* Nb4CrSi3 [I4/mcm], (101) surface, 4.4 Å film: r²SCAN specific surface energy 2.35 J/m²
* IrNiCuS$_4$ [Imma, orthorhombic], Mn$_\text{Ni}$, on 1 of 4 sublattice sites: PBEsol+SOC density of states N(E) averaged over approximately E$_F$ ± 0.4 eV 0.475 states/eV per atom, total spin magnetic moment of the cell 2.66 μB, maximum spin magnetic moment on a single atom 2.617 μB, highest atom-resolved orbital moment m$_L$ in absolute value 0.013 μB